DFT results

Calculations on Sc$_{5}$PtZn$_{4}$ (P4/mmm, no. 123) with r2SCAN yield a C11 of 133 GPa, a C12 of 76.0 GPa, a C13 of 70.2 GPa, a C33 of 128 GPa, a C44 of 71.7 GPa and a C66 of 74.0 GPa.
With r2SCAN, we obtain for V$_{2}$MnIr$_{3}$ (Cmmm, no. 65) a C44 of 168 GPa, a C55 of 173 GPa and a C66 of 206 GPa.
Calculations on Y$_{3}$ScSn$_{2}$C (Immm, no. 71) with r2SCAN yield a C11 of 163 GPa, a C12 of 33.1 GPa, a C13 of 36.4 GPa, a C22 of 175 GPa, a C23 of 25.3 GPa and a C33 of 157 GPa.
Calculations on La2AlSn2 (C2/m) with r2SCAN yield a C46 of 2.8 GPa.
With r2SCAN, we obtain for MAX-phase Hf$_{2}$AlC a C11 of 308 GPa, a C12 of 66.3 GPa, a C13 of 69.7 GPa, a C33 of 275 GPa and a C44 of 111 GPa.
With r2SCAN, we obtain for BaGaSi (P63/mmc) a C11 of 125 GPa, a C12 of 27.0 GPa, a C13 of 23.9 GPa, a C33 of 92.5 GPa and a C44 of 40.6 GPa.
Calculations on Mn$_{2}$Ni$_{3}$Pt$_{3}$ (Pmmm, no. 47) with r2SCAN yield a C11 of 268 GPa, a C12 of 158 GPa, a C13 of 165 GPa, a C22 of 278 GPa, a C23 of 152 GPa and a C33 of 278 GPa.
With r2SCAN, we obtain for SnV4O12 (C2) a C46 of 0.6 GPa.
With r2SCAN, we obtain for Y$_{2}$CoPt$_{3}$Si$_{4}$ (P$\bar{4}$m2, no. 115) a C11 of 243 GPa, a C12 of 90.7 GPa, a C13 of 132 GPa, a C33 of 242 GPa, a C44 of 74.7 GPa and a C66 of 50.9 GPa.
With r2SCAN+rVV10, we obtain for C$_{8}$H$_{18}$N$_{3}$S$_{3}$V (P2$_{1}$, no. 4) a C46 of 0.5 GPa.
With r2SCAN+rVV10, we obtain for C12H12CdN4O5S (P-1) a C44 of 3.6 GPa, a C55 of 4.5 GPa, a C66 of 6.0 GPa, a C14 of 0.7 GPa, a C15 of -2.5 GPa and a C16 of 0.4 GPa.
Calculations on Y4Pd3Ga16 (P4/mmm) with r2SCAN yield a C11 of 149 GPa, a C12 of 62.7 GPa, a C13 of 58.1 GPa, a C33 of 161 GPa, a C44 of 39.5 GPa and a C66 of 62.4 GPa.